| formula | system | method | remark | result |
|---|---|---|---|---|
| neutral H atom interacting with a neutral O atom in vacuum | vs. E_cm, classical scattering on the repulsive part of V(r), lowest state found | scalar-relativistic LDA | not checked against measurements | cross section for momentum transfer at an energy of 100 eV 0.372 Å²; cross section for momentum transfer at an energy of 300 eV 0.151 Å²; cross section for momentum transfer at an energy of 1000 eV 0.0381 Å² |
| neutral P atom interacting with a neutral Au atom in vacuum | vs. E_cm, classical scattering on the repulsive part of V(r), lowest state found | scalar-relativistic MP2 | not checked against measurements | cross section for momentum transfer at an energy of 100 eV 4.03 Å²; cross section for momentum transfer at an energy of 300 eV 2.57 Å²; cross section for momentum transfer at an energy of 1000 eV 1.37 Å² |
| neutral Cd atom interacting with a neutral In atom in vacuum | vs. E_cm, classical scattering on the repulsive part of V(r), lowest state found | scalar-relativistic LDA | not checked against measurements | cross section for momentum transfer at an energy of 100 eV 5.40 Å²; cross section for momentum transfer at an energy of 300 eV 3.51 Å²; cross section for momentum transfer at an energy of 1000 eV 1.96 Å²; cross section for momentum transfer at an energy of 3000 eV 1.07 Å² |
| neutral B atom interacting with a neutral Hf atom in vacuum | vs. E_cm, classical scattering on the repulsive part of V(r), lowest state found | scalar-relativistic LDA | not checked against measurements | cross section for momentum transfer at an energy of 100 eV 2.44 Å²; cross section for momentum transfer at an energy of 300 eV 1.44 Å²; cross section for momentum transfer at an energy of 1000 eV 0.695 Å²; cross section for momentum transfer at an energy of 3000 eV 0.318 Å² |
| neutral Li atom interacting with a neutral Ir atom in vacuum | vs. E_cm, classical scattering on the repulsive part of V(r), lowest state found | scalar-relativistic MP2 | not checked against measurements | cross section for momentum transfer at an energy of 100 eV 2.03 Å²; cross section for momentum transfer at an energy of 300 eV 1.13 Å²; cross section for momentum transfer at an energy of 1000 eV 0.525 Å²; cross section for momentum transfer at an energy of 3000 eV 0.224 Å² |
| neutral C atom interacting with a neutral Ne atom in vacuum | vs. E_cm, classical scattering on the repulsive part of V(r), lowest state found | scalar-relativistic r2SCAN | not checked against measurements | cross section for momentum transfer at an energy of 100 eV 1.35 Å²; cross section for momentum transfer at an energy of 300 eV 0.719 Å²; cross section for momentum transfer at an energy of 1000 eV 0.288 Å²; cross section for momentum transfer at an energy of 3000 eV 0.0954 Å² |
| neutral F atom interacting with a neutral Sc atom in vacuum | vs. E_cm, classical scattering on the repulsive part of V(r), lowest state found | scalar-relativistic r2SCAN | not checked against measurements | cross section for momentum transfer at an energy of 100 eV 2.18 Å²; cross section for momentum transfer at an energy of 300 eV 1.27 Å²; cross section for momentum transfer at an energy of 1000 eV 0.612 Å²; cross section for momentum transfer at an energy of 3000 eV 0.249 Å² |
| an isolated pair of neutral B and Al atoms | lowest electronic state found, classical scattering by the repulsive part of the potential, by centre-of-mass energy | scalar-relativistic PBE0 | not checked against measurements | cross section for momentum transfer at an energy of 100 eV 1.69 Å²; cross section for momentum transfer at an energy of 300 eV 0.809 Å²; cross section for momentum transfer at an energy of 1000 eV 0.318 Å²; cross section for momentum transfer at an energy of 3000 eV 0.105 Å² |
| neutral Mo atom interacting with a neutral Tl atom in vacuum | vs. E_cm, classical scattering on the repulsive part of V(r), lowest state found | scalar-relativistic MP2 | not checked against measurements | cross section for momentum transfer at an energy of 100 eV 5.64 Å² |
| neutral F atom interacting with a neutral Ni atom in vacuum | vs. E_cm, classical scattering on the repulsive part of V(r), lowest state found | scalar-relativistic LDA | not checked against measurements | cross section for momentum transfer at an energy of 100 eV 2.20 Å²; cross section for momentum transfer at an energy of 300 eV 1.27 Å²; cross section for momentum transfer at an energy of 1000 eV 0.630 Å²; cross section for momentum transfer at an energy of 3000 eV 0.289 Å² |
| an isolated pair of neutral Mn and Cs atoms | lowest electronic state found, classical scattering by the repulsive part of the potential, by centre-of-mass energy | scalar-relativistic CCSD(T) | not checked against measurements; less sure, as one determinant describes the pair poorly | cross section for momentum transfer at an energy of 100 eV 4.56 Å²; cross section for momentum transfer at an energy of 300 eV 2.82 Å²; cross section for momentum transfer at an energy of 1000 eV 1.51 Å²; cross section for momentum transfer at an energy of 3000 eV 0.793 Å² |
| an isolated pair of neutral Mo and Pb atoms | lowest electronic state found, classical scattering by the repulsive part of the potential, by centre-of-mass energy | scalar-relativistic Hartree-Fock | not checked against measurements | cross section for momentum transfer at an energy of 100 eV 5.94 Å²; cross section for momentum transfer at an energy of 300 eV 3.71 Å²; cross section for momentum transfer at an energy of 1000 eV 2.10 Å²; cross section for momentum transfer at an energy of 3000 eV 1.17 Å² |
| an isolated pair of neutral Ge and Ag atoms | lowest electronic state found, classical scattering by the repulsive part of the potential, by centre-of-mass energy | scalar-relativistic ωB97M-V | not checked against measurements | cross section for momentum transfer at an energy of 100 eV 4.42 Å²; cross section for momentum transfer at an energy of 300 eV 2.87 Å²; cross section for momentum transfer at an energy of 1000 eV 1.56 Å²; cross section for momentum transfer at an energy of 3000 eV 0.827 Å² |
| neutral Kr atom interacting with a neutral Lu atom in vacuum | vs. E_cm, classical scattering on the repulsive part of V(r), lowest state found | scalar-relativistic ωB97M-V | not checked against measurements | cross section for momentum transfer at an energy of 100 eV 5.15 Å²; cross section for momentum transfer at an energy of 300 eV 3.18 Å²; cross section for momentum transfer at an energy of 1000 eV 1.76 Å²; cross section for momentum transfer at an energy of 3000 eV 0.977 Å² |
| neutral Ba atom interacting with a neutral La atom in vacuum | vs. E_cm, classical scattering on the repulsive part of V(r), lowest state found | scalar-relativistic CCSD(T) | not checked against measurements | cross section for momentum transfer at an energy of 100 eV 6.89 Å²; cross section for momentum transfer at an energy of 300 eV 4.18 Å² |
| neutral Cd atom interacting with a neutral Tl atom in vacuum | vs. E_cm, classical scattering on the repulsive part of V(r), lowest state found | scalar-relativistic ωB97M-V | not checked against measurements | cross section for momentum transfer at an energy of 100 eV 5.89 Å²; cross section for momentum transfer at an energy of 300 eV 3.86 Å²; cross section for momentum transfer at an energy of 1000 eV 2.21 Å²; cross section for momentum transfer at an energy of 3000 eV 1.24 Å² |
| an isolated pair of neutral Mo and Ba atoms | lowest electronic state found, classical scattering by the repulsive part of the potential, by centre-of-mass energy | scalar-relativistic r2SCAN | not checked against measurements | cross section for momentum transfer at an energy of 100 eV 5.48 Å²; cross section for momentum transfer at an energy of 300 eV 3.54 Å²; cross section for momentum transfer at an energy of 1000 eV 1.96 Å²; cross section for momentum transfer at an energy of 3000 eV 1.06 Å² |
| an isolated pair of neutral Ni and Sb atoms | lowest electronic state found, classical scattering by the repulsive part of the potential, by centre-of-mass energy | scalar-relativistic ωB97M-V | not checked against measurements | cross section for momentum transfer at an energy of 100 eV 4.34 Å²; cross section for momentum transfer at an energy of 300 eV 2.79 Å²; cross section for momentum transfer at an energy of 1000 eV 1.51 Å²; cross section for momentum transfer at an energy of 3000 eV 0.805 Å² |
| neutral H atom interacting with a neutral Cd atom in vacuum | vs. E_cm, classical scattering on the repulsive part of V(r), lowest state found | scalar-relativistic PBE0 | not checked against measurements | cross section for momentum transfer at an energy of 100 eV 1.07 Å²; cross section for momentum transfer at an energy of 300 eV 0.523 Å²; cross section for momentum transfer at an energy of 1000 eV 0.192 Å²; cross section for momentum transfer at an energy of 3000 eV 0.0614 Å² |
| neutral Ag atom interacting with a neutral Sn atom in vacuum | vs. E_cm, classical scattering on the repulsive part of V(r), lowest state found | scalar-relativistic Hartree-Fock | not checked against measurements | cross section for momentum transfer at an energy of 100 eV 5.43 Å²; cross section for momentum transfer at an energy of 300 eV 3.55 Å²; cross section for momentum transfer at an energy of 1000 eV 1.98 Å²; cross section for momentum transfer at an energy of 3000 eV 1.08 Å² |
| neutral Hf atom interacting with a neutral Bi atom in vacuum | vs. E_cm, classical scattering on the repulsive part of V(r), lowest state found | scalar-relativistic LDA | not checked against measurements | cross section for momentum transfer at an energy of 100 eV 5.97 Å²; cross section for momentum transfer at an energy of 300 eV 3.90 Å²; cross section for momentum transfer at an energy of 1000 eV 2.28 Å²; cross section for momentum transfer at an energy of 3000 eV 1.33 Å² |
| neutral Y atom interacting with a neutral Ba atom in vacuum | vs. E_cm, classical scattering on the repulsive part of V(r), lowest state found | scalar-relativistic LDA | not checked against measurements | cross section for momentum transfer at an energy of 100 eV 5.85 Å²; cross section for momentum transfer at an energy of 300 eV 3.59 Å²; cross section for momentum transfer at an energy of 1000 eV 1.91 Å²; cross section for momentum transfer at an energy of 3000 eV 1.02 Å² |
| neutral P atom interacting with a neutral La atom in vacuum | vs. E_cm, classical scattering on the repulsive part of V(r), lowest state found | scalar-relativistic PBE0 | not checked against measurements | cross section for momentum transfer at an energy of 100 eV 4.59 Å²; cross section for momentum transfer at an energy of 300 eV 2.70 Å²; cross section for momentum transfer at an energy of 1000 eV 1.32 Å²; cross section for momentum transfer at an energy of 3000 eV 0.632 Å² |
| neutral N atom interacting with a neutral Ge atom in vacuum | vs. E_cm, classical scattering on the repulsive part of V(r), lowest state found | scalar-relativistic CCSD(T) | not checked against measurements | cross section for momentum transfer at an energy of 100 eV 2.32 Å²; cross section for momentum transfer at an energy of 300 eV 1.29 Å²; cross section for momentum transfer at an energy of 1000 eV 0.608 Å²; cross section for momentum transfer at an energy of 3000 eV 0.266 Å² |
| an isolated pair of neutral Si and Ir atoms | lowest electronic state found, classical scattering by the repulsive part of the potential, by centre-of-mass energy | scalar-relativistic Hartree-Fock | not checked against measurements | cross section for momentum transfer at an energy of 100 eV 3.93 Å²; cross section for momentum transfer at an energy of 300 eV 2.46 Å²; cross section for momentum transfer at an energy of 1000 eV 1.29 Å²; cross section for momentum transfer at an energy of 3000 eV 0.657 Å² |
| an isolated pair of neutral Sr and Nb atoms | lowest electronic state found, classical scattering by the repulsive part of the potential, by centre-of-mass energy | scalar-relativistic CCSD(T) | not checked against measurements; less sure, as one determinant describes the pair poorly | cross section for momentum transfer at an energy of 100 eV 4.94 Å²; cross section for momentum transfer at an energy of 300 eV 3.11 Å²; cross section for momentum transfer at an energy of 1000 eV 1.66 Å²; cross section for momentum transfer at an energy of 3000 eV 0.858 Å² |
| neutral Nb atom interacting with a neutral Bi atom in vacuum | vs. E_cm, classical scattering on the repulsive part of V(r), lowest state found | scalar-relativistic r2SCAN | not checked against measurements | cross section for momentum transfer at an energy of 100 eV 5.91 Å²; cross section for momentum transfer at an energy of 300 eV 3.73 Å²; cross section for momentum transfer at an energy of 1000 eV 2.11 Å²; cross section for momentum transfer at an energy of 3000 eV 1.17 Å² |
| an isolated pair of neutral S and Zr atoms | lowest electronic state found, classical scattering by the repulsive part of the potential, by centre-of-mass energy | scalar-relativistic PBE0 | not checked against measurements | cross section for momentum transfer at an energy of 100 eV 3.95 Å²; cross section for momentum transfer at an energy of 300 eV 2.38 Å²; cross section for momentum transfer at an energy of 1000 eV 1.16 Å²; cross section for momentum transfer at an energy of 3000 eV 0.555 Å² |
| an isolated pair of neutral H and Au atoms | lowest electronic state found, classical scattering by the repulsive part of the potential, by centre-of-mass energy | scalar-relativistic CCSD(T) | not checked against measurements | cross section for momentum transfer at an energy of 100 eV 1.16 Å²; cross section for momentum transfer at an energy of 300 eV 0.596 Å²; cross section for momentum transfer at an energy of 1000 eV 0.235 Å²; cross section for momentum transfer at an energy of 3000 eV 0.0867 Å² |
| neutral N atom interacting with a neutral Cd atom in vacuum | vs. E_cm, classical scattering on the repulsive part of V(r), lowest state found | scalar-relativistic r2SCAN | not checked against measurements | cross section for momentum transfer at an energy of 100 eV 2.74 Å²; cross section for momentum transfer at an energy of 300 eV 1.59 Å²; cross section for momentum transfer at an energy of 1000 eV 0.799 Å²; cross section for momentum transfer at an energy of 3000 eV 0.357 Å² |
| neutral Si atom interacting with a neutral Tl atom in vacuum | vs. E_cm, classical scattering on the repulsive part of V(r), lowest state found | scalar-relativistic LDA | not checked against measurements | cross section for momentum transfer at an energy of 100 eV 4.13 Å²; cross section for momentum transfer at an energy of 300 eV 2.58 Å²; cross section for momentum transfer at an energy of 1000 eV 1.36 Å²; cross section for momentum transfer at an energy of 3000 eV 0.686 Å² |
| neutral Ga atom interacting with a neutral Rh atom in vacuum | vs. E_cm, classical scattering on the repulsive part of V(r), lowest state found | scalar-relativistic MP2 | not checked against measurements; far from CCSD(T), as second order isn't enough | cross section for momentum transfer at an energy of 100 eV 4.22 Å²; cross section for momentum transfer at an energy of 300 eV 2.70 Å² |